{"formula": "V₈Cr₂Ir", "sg": "C2/m, No. 12", "case": "(010) surface, V₈Cr₂Ir termination above V₈Cr₂Ir", "xc": "DFT (r2SCAN)", "workfunction [eV]": 4.77}
{"formula": "Rb2Te3", "sg": "Pnma", "case": "F on Te's site, site 4c at 0.24 0.25 0.78", "xc": "r2SCAN+rVV10 with HSE06 band edges", "acceptor level (0/-) above E_v [eV]": 0.66, "acceptor level (0/-) below E_c [eV]": 0.72}
{"formula": "PrZn₁₁", "sg": "I4₁/amd, No. 141", "case": "neutral vacancy on the Zn sublattice (V_Zn), site 8d at 0 0 0.5, Zn-rich", "xc": "DFT (r2SCAN)", "unrelaxed formation energy E_f [eV]": 0.81}
{"formula": "ZnV₃O₈", "sg": "P1, No. 1", "case": "(011̄) surface, a half-occupied layer of O termination above O and VO and, on the other side, a half-occupied layer of O termination above O and Zn", "xc": "DFT (r2SCAN)", "mean specific surface energy [J/m^2]": 0.68, "mean tensile surface stress averaged over in-plane directions [N/m]": 1.1}